Calculated properties

LAK ΔSCF on r2SCAN geometries predicts that an O atom (neighbours Ga at 1.87 Å (which has 4 O), Zn at 2.09 Å (3 O), In at 2.09 Å (6 O); 3.26 Å from the defect) at an O vacancy (charge 0; the missing O was bonded to 2 Ga and 1 Zn; nearest metals Ga at 2.3 Å, Zn at 2.7 Å, Ga at 3.1 Å, Ga at 3.2 Å and Zn at 3.5 Å) in amorphous InGaZnO4 (remark: not checked against measurements; a learned potential made the glass; includes a lasting rearrangement of the glass) has a XPS chemical shift ΔE$_b$ of the O 1s level relative to its mean in the defect-free film of -0.16 eV.